Computed values

crystal	space group	case	functional	remark	result
ordered Ge$_{0.25}$Sn$_{0.625}$Si$_{0.125}$	Cmm2	+1.5% biaxial strain in the (001) plane	GGA-PBEsol	-	density of states N(E) averaged over approximately E$_{F}$ ± 0.2 eV 0.122 states/eV per atom; ΔE vs. the undeformed cell 3.304 meV/atom; average in-plane stress (σ$_{xx}$ + σ$_{yy}$)/2 (tensile > 0) 1.109 GPa
Ta$_{7}$Al	Cmmm	on the lattice of V7Al	r²SCAN	-	density of states N(E) averaged over approximately E$_{F}$ ± 0.2 eV 0.670 states/eV per atom
ordered Ge$_{0.25}$Si$_{0.75}$	R$\bar{3}$	-	SCAN	-	density of states N(E) averaged over approximately E$_{F}$ ± 0.2 eV 0.066 states/eV per atom
HfCuNi	I4mm	on the lattice of HfPdNi	HSE	-	density of states N(E) averaged over approximately E$_{F}$ ± 0.2 eV 0.299 states/eV per atom; Fermi-surface average of v$_{F}$ 6.242 10⁵ m/s
HfPbSe$_{3}$Te	P3m1	+2.4% biaxial strain in the (0001) plane	rVV10	-	density of states N(E) averaged over approximately E$_{F}$ ± 0.2 eV 0.322 states/eV per atom; ΔE vs. the undeformed cell 8.265 meV/atom; average in-plane stress (σ$_{xx}$ + σ$_{yy}$)/2 (tensile > 0) 1.871 GPa
Mo$_{2}$RuRh$_{3}$Si$_{2}$	I4mm	-	GGA-PBEsol	-	density of states N(E) averaged over approximately E$_{F}$ ± 0.2 eV 0.483 states/eV per atom
Ba2Mg	I4/mmm	on the lattice of Ba2Al	LDA	doubtful: it relaxed to a cell whose proportions differ from the given one's by over 8%	density of states N(E) averaged over approximately E$_{F}$ ± 0.2 eV 1.266 states/eV per atom; Fermi-surface average of v$_{F}$ 3.427 10⁵ m/s
ZrTiNbN3	Imm2	-	TM	-	density of states N(E) averaged over approximately E$_{F}$ ± 0.2 eV 0.395 states/eV per atom
CaLaAuCu	F-43m	-	SCAN	-	density of states N(E) averaged over approximately E$_{F}$ ± 0.2 eV 0.656 states/eV per atom; Fermi-surface average of v$_{F}$ 5.067 10⁵ m/s
tetragonal BaGe$_{2}$PdSi	I4mm	-	LAK	-	density of states N(E) averaged over approximately E$_{F}$ ± 0.2 eV 0.373 states/eV per atom
La$_{2}$AlSi$_{2}$	Immm	on the lattice of La2InSi2	HSE	-	density of states N(E) averaged over approximately E$_{F}$ ± 0.2 eV 0.540 states/eV per atom
Ag$_{4}$CuIn	P3m1	-	MS1	-	density of states N(E) averaged over approximately E$_{F}$ ± 0.2 eV 0.260 states/eV per atom
TaPt$_{3}$	P4/mmm	-	LDA	-	density of states N(E) averaged over approximately E$_{F}$ ± 0.2 eV 0.751 states/eV per atom; Fermi-surface average of v$_{F}$ 5.618 10⁵ m/s
Sr$_{2}$Ru$_{4}$Ge$_{2}$AsP	Amm2	+2% biaxial strain in the (100) plane, other dimensions held	HSEsol+SOC	doubtful	density of states N(E) averaged over approximately E$_{F}$ ± 0.2 eV 0.321 states/eV per atom
AuAg	R$\bar{3}$m	-	SCAN+rVV10	-	density of states N(E) averaged over approximately E$_{F}$ ± 0.2 eV 0.262 states/eV per atom; Fermi-surface average of v$_{F}$ 13.91 10⁵ m/s
TaMoW$_{2}$	Fm$\bar{3}$m	on the lattice of TaNbW2	GGA-PBEsol	-	density of states N(E) averaged over approximately E$_{F}$ ± 0.2 eV 0.417 states/eV per atom
Gd$_{5}$In	P4/mmm	-	r²SCAN	doubtful: it relaxed to a cell whose proportions differ from the given one's by over 8%	density of states N(E) averaged over approximately E$_{F}$ ± 0.2 eV 0.857 states/eV per atom; spin polarization near E$_{F}$ 33.17 %; modulus of rigidity (Hill average) 25.25 GPa; Young's modulus E in the Hill approximation 63.21 GPa; elastic constant C$_{11}$ 71.16 GPa; elastic constant C$_{12}$ 24.99 GPa
HfNbO4	I-4m2, no. 119	at 4 GPa	vdW-DF3-opt2	-	density of states N(E) averaged over approximately E$_{F}$ ± 0.2 eV 0.758 states/eV per atom
Sc$_{2}$HfN	Immm	+2.4% biaxial strain in the (001) plane, other dimensions held	r2SCAN+SOC	-	density of states N(E) averaged over approximately E$_{F}$ ± 0.2 eV 0.720 states/eV per atom; Fermi-surface average of v$_{F}$ 2.714 10⁵ m/s
ZrWSi	Ima2	-	HSE03+SOC	-	density of states N(E) averaged over approximately E$_{F}$ ± 0.2 eV 0.401 states/eV per atom
BaAs$_{2}$	P2$_{1}$/m	-	GGA-PBEsol	-	density of states N(E) averaged over approximately E$_{F}$ ± 0.2 eV 0.169 states/eV per atom; modulus of rigidity (Hill average) 18.17 GPa; Young's modulus E in the Hill approximation 47.26 GPa; polycrystalline Poisson's ratio ν (Hill average) 0.300; polycrystalline longitudinal sound velocity 3.328 km s⁻¹; polycrystalline transverse sound velocity 1.779 km s⁻¹
Ti$_{4}$C$_{3}$	C2/m	on the lattice of V4C3	r²SCAN	-	density of states N(E) averaged over approximately E$_{F}$ ± 0.2 eV 0.291 states/eV per atom
Ti$_{2}$SiC	P4/mmm	+1% uniaxial strain along [100], other dimensions held	TPSS	-	density of states N(E) averaged over approximately E$_{F}$ ± 0.2 eV 0.197 states/eV per atom; Fermi-surface average of v$_{F}$ 3.474 10⁵ m/s
CuAlSn	F$\bar{4}$3m	-	GGA-PBEsol	-	density of states N(E) averaged over approximately E$_{F}$ ± 0.2 eV 0.303 states/eV per atom; Fermi-surface average of v$_{F}$ 10.41 10⁵ m/s; modulus of rigidity (Hill average) 32.07 GPa; Young's modulus E in the Hill approximation 85.60 GPa; elastic constant C$_{11}$ 126.2 GPa; elastic constant C$_{12}$ 66.29 GPa